Zr2AuAl3 (R-3m, rhombohedral) by PET-OMat-S (machine-learned potential) => lowest zone-center optical phonon frequency (negative if imaginary) 93.24 1/cm
LaSeH (P-6m2) by PBEsol => lowest zone-center optical phonon frequency (negative if imaginary) 151.2 1/cm, ε∞ (isotropic average) 8.334, optical absorption threshold at 10 per micron 2.856 eV, reflectivity at 589 nm 29.18 %, refractive index at 589 nm 3.349, 589 nm extinction coefficient 0.001
HfFeRhIn (F-43m, cubic) by PBEsol => lowest zone-center optical phonon frequency (negative if imaginary) 161.1 1/cm
CuAg3Al3 (R3m, rhombohedral) by PET-OMat-S (machine-learned potential) => lowest zone-center optical phonon frequency (negative if imaginary) 38.88 1/cm
Fe7Co2 (P-3m1) by PET-OMat-S (machine-learned potential) => lowest zone-center optical phonon frequency (negative if imaginary) 141.7 1/cm
Cs2Ca2AsSb (P4mm, tetragonal) by r2SCAN => lowest zone-center optical phonon frequency (negative if imaginary) 38.58 1/cm
AlNiO3 (R3c) by MACE-MPA-0 (machine-learned potential) => lowest zone-center optical phonon frequency (negative if imaginary) 175.9 1/cm
C6H2Br2N2O (P2_12_12_1, orthorhombic), 2 GPa by PET-OMat-S+D3(BJ) (machine-learned potential) => lowest zone-center optical phonon frequency (negative if imaginary) 16.33 1/cm
C12H16Cl2AgN4O8 (P-1, triclinic) by r²SCAN+D3(BJ) => lowest zone-center optical phonon frequency (negative if imaginary) 42.55 1/cm
ScNbO4 (scandium niobate) (Cmmm, orthorhombic) by SevenNet-l3i5 (machine-learned potential) => lowest zone-center optical phonon frequency (negative if imaginary) -140.5 1/cm
Cd3Zn3S2Se4 (Pm) by PET-MAD-S 1.6 (machine-learned potential) => lowest zone-center optical phonon frequency (negative if imaginary) 31.77 1/cm
RbCuF6 (R-3, rhombohedral) by PET-MAD-S 1.6 (machine-learned potential) => lowest zone-center optical phonon frequency (negative if imaginary) 38.28 1/cm
Mg2Pd (Fm-3m, cubic) by CHGNet 0.3.0 (machine-learned potential) => lowest zone-center optical phonon frequency (negative if imaginary) 127.9 1/cm
Ta4Ni (I4/m, tetragonal) by PBEsol => lowest zone-center optical phonon frequency (negative if imaginary) 104.5 1/cm
K2TiBr6 (potassium hexabromotitanate) (I4/m, tetragonal) by PBEsol => lowest zone-center optical phonon frequency (negative if imaginary) 22.95 1/cm, ε∞ (isotropic average) 4.452, optical absorption threshold at 10 per micron 1.763 eV, reflectivity at 589 nm 32.08 %, refractive index at 589 nm 2.229, 589 nm extinction coefficient 1.643
MoPF6 (R-3, rhombohedral) by MACE-MPA-0 (machine-learned potential) (remark: doubtful: it relaxed to a cell whose proportions differ from the given one's by over 8%) => lowest zone-center optical phonon frequency (negative if imaginary) 48.64 1/cm